DFT results

crystal	space group	case	functional	remark	result
Cu$_{2}$SiS$_{3}$	Imm2	-	HSE06	doubtful	hole mass (harmonic mean over directions) 1.060 m_e
LaTaN$_{2}$O	Pmc2$_{1}$	-	PBEsol	doubtful	hole mass (harmonic mean over directions) 1.482 m_e
ZnSiN$_{2}$	R$\bar{3}$m	+1.6% uniaxial deformation along [0001]	PBEsol	-	hole mass (harmonic mean over directions) 0.664 m_e; energy relative to the unstrained cell 3.065 meV/atom; uniaxial stress, positive in tension 7.335 GPa
Al$_{4}$CO$_{4}$	I$\bar{4}$	-	PBEsol	-	hole mass (harmonic mean over directions) 5.088 m_e; shear modulus (Hill average) 60.80 GPa; Young's modulus (Hill average) 156.7 GPa; elastic constant C11 175.8 GPa; elastic constant C12 88.82 GPa
Ag$_{2}$ZnI$_{4}$	P$\bar{4}$2m	-	optB88-vdW	-	hole mass (harmonic mean over directions) 0.561 m_e; shear modulus (Hill average) 4.95 GPa; Young's modulus (Hill average) 13.54 GPa; elastic constant C11 22.06 GPa; elastic constant C12 11.40 GPa
CsGaSe$_{2}$	C2/c	-	r2SCAN+D4	-	hole mass (harmonic mean over directions) 1.428 m_e
SrNa$_{2}$SiS$_{3}$Se	Cm	-	LDA	-	hole mass (harmonic mean over directions) 1.075 m_e
KLi$_{2}$VO$_{4}$	I$\bar{4}$2m	-	PBEsol	doubtful	hole mass (harmonic mean over directions) 2.741 m_e
CaAl$_{2}$S$_{4}$	Cccm	-	MN15-L	doubtful	hole mass (harmonic mean over directions) 0.837 m_e
Na$_{2}$PbSnCl$_{6}$	R3	-	vdW-DF2	-	hole mass (harmonic mean over directions) 1.542 m_e
Tl$_{3}$GaO$_{4}$Cl$_{4}$	Fmm2	-	rVV10	-	hole mass (harmonic mean over directions) 1.723 m_e; shear modulus (Hill average) 16.68 GPa; Young's modulus (Hill average) 42.68 GPa; highest zone-centre vibration of the computed cell 577.7 cm⁻¹; energy of mixing from TlOCl and GaOCl in the Pmmn structure 22.87 meV/atom; Poisson's ratio (Hill average) 0.280
ordered Sc$_{0.6}$In$_{0.4}$N	R$\bar{3}$m	-	r2SCAN	-	hole mass (harmonic mean over directions) 0.423 m_e
Al2InGaTe2SeS	Cm	-	r2SCAN+D3(BJ)	-	hole mass (harmonic mean over directions) 0.474 m_e; highest zone-centre vibration of the computed cell 380.0 cm⁻¹; energy of mixing from In3GaTe2SeS and Al3GaTe2SeS in the Cm structure -9.909 meV/atom
BaTeI	Immm	-	MVS	-	hole mass (harmonic mean over directions) 1.336 m_e
InGaAl3N5	Imm2	-	LDA	doubtful	hole mass (harmonic mean over directions) 0.593 m_e
Li$_{4}$HfS$_{4}$	I$\bar{4}$2m	-	optB88-vdW	-	hole mass (harmonic mean over directions) 1.533 m_e; shear modulus (Hill average) 13.88 GPa; Young's modulus (Hill average) 35.39 GPa; elastic constant C11 59.97 GPa; elastic constant C12 13.22 GPa
BeSiP$_{2}$	Pna2$_{1}$	-	PBEsol	-	hole mass (harmonic mean over directions) 0.384 m_e; shear modulus (Hill average) 69.10 GPa; Young's modulus (Hill average) 167.7 GPa; Poisson's ratio (Hill average) 0.214; longitudinal speed of sound in a polycrystal 8.720 km/s
Sr3GeN3	R-3	-	r2SCAN	-	hole mass (harmonic mean over directions) 0.953 m_e
La$_{3}$H$_{3}$I$_{2}$ClBr$_{3}$	Cm	-	rVV10	-	hole mass (harmonic mean over directions) 2.402 m_e; shear modulus (Hill average) 14.51 GPa; Young's modulus (Hill average) 36.48 GPa; Poisson's ratio (Hill average) 0.257
Ba$_{2}$Ca$_{2}$SiGeS$_{8}$	Pm	-	r2SCAN+D3(BJ)-ATM	-	hole mass (harmonic mean over directions) 0.819 m_e; highest zone-centre vibration of the computed cell 556.0 cm⁻¹
Na$_{2}$LiI$_{3}$Br$_{6}$	C2/m	-	PBEsol	-	hole mass (harmonic mean over directions) 1.278 m_e; highest zone-centre vibration of the computed cell 235.5 cm⁻¹; energy of mixing from NaIBr2 and LiIBr2 in the R-3m structure -0.349 meV/atom
MgZn$_{3}$Si$_{4}$O$_{12}$	C2	-	PBEsol	-	hole mass (harmonic mean over directions) 1.800 m_e; highest zone-centre vibration of the computed cell 1099 cm⁻¹; energy of mixing from ZnSiO3 and MgSiO3 in the Ibam structure -2.185 meV/atom
LiBa$_{2}$AgSb$_{2}$	P$\bar{6}$m2	-	vdW-DF-cx	-	hole mass (harmonic mean over directions) 0.108 m_e
CeNI	P4/nmm	-	r2SCAN+rVV10	-	hole mass (harmonic mean over directions) 0.635 m_e
BaSrOsH$_{6}$	F$\bar{4}$3m	-	r2SCAN	-	hole mass (harmonic mean over directions) 4.011 m_e; highest zone-centre vibration of the computed cell 1880 cm⁻¹; energy of mixing from Ba2OsH6 and Sr2OsH6 in the Fm-3m structure 14.63 meV/atom
BiSbIn$_{2}$O$_{6}$	Pmn2$_{1}$	-	HLE16	doubtful	hole mass (harmonic mean over directions) 4.399 m_e
Sc$_{2}$Br$_{4}$ICl	Cm	-	rVV10	-	hole mass (harmonic mean over directions) 1.030 m_e; shear modulus (Hill average) 8.62 GPa; Young's modulus (Hill average) 22.17 GPa; highest zone-centre vibration of the computed cell 295.3 cm⁻¹; energy of mixing from ScBr2I and ScBr2Cl in the C2/m structure 2.673 meV/atom; Poisson's ratio (Hill average) 0.286
B$_{2}$NP	Pmc2$_{1}$	-	r2SCAN	-	hole mass (harmonic mean over directions) 0.304 m_e
Mg3Ge2CN6	C2/m	-	HLE17	-	hole mass (harmonic mean over directions) 1.133 m_e
AcLaTl2Se4	P2/m	-	optB86b-vdW	-	hole mass (harmonic mean over directions) 0.348 m_e
BaLuO$_{2}$Cl	P4mm	-	BLYP	-	hole mass (harmonic mean over directions) 3.266 m_e
CsNaCdSe$_{2}$	I$\bar{4}$m2	-	LDA	-	hole mass (harmonic mean over directions) 0.395 m_e